First-principles data

- Ru(0001)-(2×2)-O (0.25 ML, hcp sites) after adsorption of 4.0 Cl/nm², reaction HCl(g) → Cl(surface) + 1/2 H2(g), 1.01 nm² cell: RPBE//r2SCAN+rVV10 (remark: r2SCAN+rVV10 missed its lab check; a rebuilt layer, which a real surface needn't reach) mean energy change of the reaction on going from zero to this coverage -0.65 eV
- Br-substituted hydroxylated β-Ga₂O₃(010) (0.7 OH/nm² replaced, out of 5.8 terminal and 5.8 bridging OH/nm²), reaction OH(surface) + 1/2 Br2(g) → Br(surface) + 1/2 O2(g) + 1/2 H2(g), 1.37 nm² cell: r2SCAN+rVV10 (remark: not checked against measurements) mean energy change of the reaction on going from zero to this coverage 1.24 eV
- initially bare amorphous Al₂O₃ slab with 5.4 O/nm² removed and 2 Cl added in place of each, reaction O(surface) + Cl2(g) → 2 Cl(surface) + 1/2 O2(g), 1.11 nm² cell: r2SCAN+rVV10 (remark: not checked against measurements; a rebuilt layer, which a real surface needn't reach; one patch of a glass that a learned potential made) mean energy change of the reaction on going from zero to this coverage -0.26 eV
- Al(111) slab, initially bare, with F surface coverage of 3.6 atoms per square nanometre, reaction 1/2 F2(g) → F(surface), 0.83 nm² cell: r2SCAN+rVV10 (remark: this method missed its lab check; a rebuilt layer, which a real surface needn't reach) mean energy change of the reaction on going from zero to this coverage -4.39 eV, average ΔE of reaction over the coverage range from 1.2 per nm² to the present coverage -4.48 eV
- AlN(10-10), with one OH on each top Al and one H on each top N, after replacing 1.1 OH per nm² by F, reaction OH(surface) + 1/2 F2(g) → F(surface) + 1/2 O2(g) + 1/2 H2(g), 0.93 nm² cell: rev-vdW-DF2//r2SCAN+rVV10 (remark: not checked against measurements; the starting surface has a lower form) mean energy change of the reaction on going from zero to this coverage -0.69 eV
- rearranged fluorinated m-HfO₂(1̄11) with surface F, after 3.1 O/nm² are each replaced by 2 F, reaction O(surface) + F2(g) → 2 F(surface) + 1/2 O2(g), 1.31 nm² cell: r2SCAN+rVV10 (remark: not checked against measurements; a rebuilt layer, which a real surface needn't reach) mean energy change of the reaction on going from zero to this coverage -4.52 eV
- Ni(111) slab, initially bare, with S surface coverage of 19.2 atoms per square nanometre, reaction S(g) → S(surface), 0.62 nm² cell: rev-vdW-DF2//r2SCAN+rVV10 (remark: r2SCAN+rVV10 missed its lab check; a rebuilt layer, which a real surface needn't reach; its electronic state is in doubt) mean energy change of the reaction on going from zero to this coverage -4.34 eV
- initially bare wurtzite ZnO(101̄0) with 4.5 O/nm² each replaced by 2 Br, reaction O(surface) + Br2(g) → 2 Br(surface) + 1/2 O2(g), 1.34 nm² cell: RPBE//r2SCAN+rVV10 (remark: not checked against measurements; a rebuilt layer, which a real surface needn't reach) mean energy change of the reaction on going from zero to this coverage -0.38 eV
- clean p(2×2)-reconstructed Ge(100) surface with asymmetric (buckled) dimers after uptake of 1.6 Cl atoms/nm², reaction HCl(g) → Cl(surface) + 1/2 H2(g), 1.28 nm² cell: r2SCAN+rVV10 (remark: this method missed its lab check on metals) mean energy change of the reaction on going from zero to this coverage -1.31 eV
- rearranged configuration of the OH-covered amorphous InGaZnO₄ surface after exchange of 6.9 OH groups per nm² for Br, reaction OH(surface) + 1/2 Br2(g) → Br(surface) + 1/2 O2(g) + 1/2 H2(g), 1.16 nm² cell: HSE06//r2SCAN+rVV10 (remark: not checked against measurements; a rebuilt layer, which a real surface needn't reach; one patch of a glass that a learned potential made) mean energy change of the reaction on going from zero to this coverage 1.58 eV
- Si₀.₅Ge₀.₅(100)-(2×1), initially with one H on each dimer atom, in which 3.3 H per nm² have been swapped for Cl, reaction H(surface) + HCl(g) → Cl(surface) + H2(g), 1.23 nm² cell: r2SCAN+rVV10 (remark: this method missed its lab check on metals; one random arrangement of the alloy) mean energy change of the reaction on going from zero to this coverage -0.85 eV, average ΔE of reaction over the coverage range from 1.6 per nm² to the present coverage -0.84 eV
- initially bare (110) surface of rutile TiO₂ after exchanging 1.7 oxygen atoms per square nanometer for 2 chlorine atoms apiece, reaction O(surface) + 2 HCl(g) → 2 Cl(surface) + H2O(g), 1.15 nm² cell: RPBE//r2SCAN+rVV10 (remark: not checked against measurements; a rebuilt layer, which a real surface needn't reach; sensitive to the slab's thickness) mean energy change of the reaction on going from zero to this coverage -0.49 eV, average ΔE of reaction over the coverage range from 0.9 per nm² to the present coverage -0.40 eV
- clean p(2×2)-reconstructed Si(100) surface with asymmetric (buckled) dimers after uptake of 16.9 F atoms/nm², reaction 1/2 F2(g) → F(surface), 1.18 nm² cell: RPBE//r2SCAN+rVV10 (remark: r2SCAN+rVV10 missed its lab check on metals; a rebuilt layer, which a real surface needn't reach) mean energy change of the reaction on going from zero to this coverage -3.93 eV, average ΔE of reaction over the coverage range from 13.5 per nm² to the present coverage -3.62 eV
- otherwise clean (101̄0) surface of β-Si₃N₄ at an adsorbed HCl coverage of 4.5 nm⁻², reaction HCl(g) → HCl(surface, split or whole), 1.32 nm² cell: HSE06//r2SCAN+rVV10 (remark: not checked against measurements; a rebuilt layer, which a real surface needn't reach) mean energy change of the reaction on going from zero to this coverage -3.68 eV, average ΔE of reaction over the coverage range from 3.0 per nm² to the present coverage -2.80 eV
- fluorinated bixbyite In₂O₃(111) with 3.4 bridging F/nm², after substituting 2 F for each of 0.6 O/nm², reaction O(surface) + F2(g) → 2 F(surface) + 1/2 O2(g), 1.78 nm² cell: rev-vdW-DF2//r2SCAN+rVV10 (remark: not checked against measurements) mean energy change of the reaction on going from zero to this coverage -4.28 eV
- pristine GaN(101̄0) after adsorption of 9.1 HF/nm², reaction HF(g) → HF(surface, split or whole), 0.99 nm² cell: rev-vdW-DF2//r2SCAN+rVV10 (remark: not checked against measurements; a rebuilt layer, which a real surface needn't reach) mean energy change of the reaction on going from zero to this coverage -1.94 eV, average ΔE of reaction over the coverage range from 6.1 per nm² to the present coverage -0.67 eV